Simulation summary

r2SCAN+rVV10 predicts that orthorhombic MgO2 in Pnnm has a magnetization M of 0.00 Bohr magnetons per atom.
PBE predicts that cubic MgSO3 in P-43m has a magnetization M of 0.00 Bohr magnetons per atom.